Computed values

Calculations on Nb3W2Al [P4/mmm] (on the lattice of V3W2Al) with r2SCAN meta-GGA yield a density of states within about 0.2 eV of the Fermi level of 0.526 states/eV per atom, a Drude plasma energy (mean over directions) of 4.827 eV, a Drude plasma energy (in the basal plane) of 4.784 eV, a Drude plasma energy (along c) of 4.914 eV, a resistivity times mean free path, ρλ (mean over directions) of 11.14 10⁻¹⁶ Ω m² and a resistivity times mean free path, ρλ (in the basal plane) of 11.56 10⁻¹⁶ Ω m².